HSE06 on r2SCAN+rVV10 geometries run on 2H-WSe2 (P63/mmc) with 6.25% of the Se atoms replaced by Br (2.0×10²¹ cm⁻³), bulk layered structure, periodically repeated neutral impurities, r2SCAN+rVV10 lattice of the pure host, spin-orbit coupling not included (remark: not checked against measurements; the sampled k-points may miss some valleys) finished: Fermi level relative to the conduction band minimum of the undoped host at the same electron concentration with a jellium background = 0.314 eV
LAK on r2SCAN geometries run on Zn2SnO4 (P4122) with Ga on 12.5% of the Zn sites (3.1×10²¹ cm⁻³), periodic array of neutral dopants, site beside 6 O, at the undoped r2SCAN lattice, site symmetry 2, no spin-orbit coupling (remark: not checked against measurements; another form is close in energy, and other methods may prefer it) finished: Fermi energy measured from the bottom of the conduction band for rigid filling of the undoped host bands with as many electrons = 1.902 eV, rigid-band density of states at the Fermi level of the undoped host at the same electron concentration = 3.5e+21 per eV per cm³
TASK on r2SCAN geometries run on hexagonal ZnO (P63mc) in which V substitutes for 1.39% of the Zn (dopant concentration 5.9×10²⁰ cm⁻³), neutral dopants on a regular lattice, r2SCAN cell of the dopant-free crystal, SOC off (remark: not checked against measurements) finished: Fermi level relative to the conduction band minimum of the undoped host at the same electron concentration with a jellium background = 0.793 eV
LAK on r2SCAN geometries run on selenium-doped GaAlAs2 (P-4m2) containing 3.4×10²⁰ cm⁻³ of substitutional Se_As (1.56% of that sublattice), neutral dopants arranged periodically in an ordered alloy, fixed undoped r2SCAN cell, without spin-orbit interaction (remark: not checked against measurements; the sampled k-points may miss some valleys) finished: Fermi level relative to the conduction band minimum of the undoped host at the same electron concentration with a jellium background = 0.313 eV
HSE06 on r2SCAN geometries run on InSb (F-43m) with S replacing 6.25% of the Sb atoms (9.0×10²⁰ cm⁻³), neutral dopants in a periodic supercell, lattice constants fixed at the undoped r2SCAN+rVV10 values, without SOC (remark: not checked against measurements; the sampled k-points may miss some valleys) finished: Fermi level relative to the conduction band minimum of the undoped host at the same electron concentration with a jellium background = 1.131 eV
TASK on r2SCAN geometries run on InAlP2, P-4m2 phase, with 6.25% of P replaced by Te (1.4 × 10^21 cm^-3), neutral dopants arranged periodically in an ordered alloy, fixed undoped r2SCAN cell, without spin-orbit interaction (remark: not checked against measurements) finished: Fermi energy measured from the bottom of the conduction band for rigid filling of the undoped host bands with as many electrons = 0.275 eV, rigid-band density of states at the Fermi level of the undoped host at the same electron concentration = 6.9e+21 per eV per cm³
HSE06 on r2SCAN geometries run on substitutionally I-doped w-CdSe (P6₃mc), I_Se at 2.78% site fraction of the Se sublattice, 4.9×10²⁰ cm⁻³, neutral dopants in a periodic supercell, lattice constants fixed at the undoped r2SCAN+rVV10 values, without SOC (remark: not checked against measurements) finished: Fermi level relative to the conduction band minimum = 1.112 eV
LAK on r2SCAN geometries run on substitutionally Ga-doped w-CdS (P6₃mc), Ga_Cd at 1.39% site fraction of the Cd sublattice, 2.8×10²⁰ cm⁻³, neutral dopants in a periodic supercell, lattice constants fixed at the undoped r2SCAN+rVV10 values, without SOC (remark: not checked against measurements) finished: Fermi level relative to the conduction band minimum = 0.619 eV
r2SCAN on r2SCAN+rVV10 geometries run on 2H-MoTe2 (P63/mmc) substitutionally doped with bromine to 4.1×10²⁰ cm⁻³ (1.56% of the tellurium sites), layered bulk, q = 0 dopants in a periodic supercell, cell fixed at the host r2SCAN+rVV10 lattice, dopant site 3m, spin-orbit coupling not included (remark: not checked against measurements; another form is close in energy, and other methods may prefer it) finished: Fermi energy measured from the bottom of the conduction band for rigid filling of the undoped host bands with as many electrons = 0.106 eV, rigid-band density of states at the Fermi level of the undoped host at the same electron concentration = 6.2e+21 per eV per cm³
LAK on r2SCAN geometries run on S-doped GaP (F-43m, 6.25% of P sites substituted, 1.5×10²¹ cm⁻³), neutral dopants on a regular lattice, r2SCAN cell of the dopant-free crystal, SOC off (remark: not checked against measurements; the sampled k-points may miss some valleys) finished: Fermi level relative to the conduction band minimum = 0.285 eV
r²SCAN run on AlSb (F-43m) with Te replacing 3.12% of the Sb atoms (5.4×10²⁰ cm⁻³), neutral dopants in a periodic supercell, lattice constants fixed at the undoped r2SCAN+rVV10 values, without SOC (remark: not checked against measurements; the sampled k-points may miss some valleys) finished: Fermi level relative to the conduction band minimum of the undoped host at the same electron concentration with a jellium background = 0.181 eV
TASK on r2SCAN geometries run on CdTe (F-43m) with I replacing 6.25% of the Te atoms (9.0×10²⁰ cm⁻³), neutral dopants in a periodic supercell, lattice constants fixed at the undoped r2SCAN+rVV10 values, without SOC (remark: not checked against measurements; the sampled k-points may miss some valleys) finished: Fermi level relative to the conduction band minimum of the undoped host at the same electron concentration with a jellium background = 1.040 eV